| Crystal | Case | Functional | Remark | Result |
|---|---|---|---|---|
| monolayer SnSiSSe adopting the SnS structure, with Si and Se located above Sn and S | after relaxation of an initially polar structure | DFT (PBEsol) | not checked against measurements; another form is lower than the polar one | lattice period along the armchair axis 4.137 Å; length of the zigzag lattice vector 3.901 Å; thickness from atomic positions (z_max − z_min) 2.66 Å; cation off-centering along the armchair direction 0.298 Å; 2D in-plane polarisation 313 pC/m; change in electrostatic potential from the vacuum below to the vacuum above -0.862 V |
| Janus monolayer SiGeSe₂ of SnS type with Si–Se in the top sublayer and Ge–Se in the bottom sublayer | after relaxation of an initially polar structure | DFT (r2SCAN) | not checked against measurements; another form is lower than the polar one | lattice period along the armchair axis 4.865 Å; length of the zigzag lattice vector 3.635 Å; thickness from atomic positions (z_max − z_min) 2.59 Å; cation off-centering along the armchair direction 0.735 Å; change in electrostatic potential from the vacuum below to the vacuum above -0.516 V |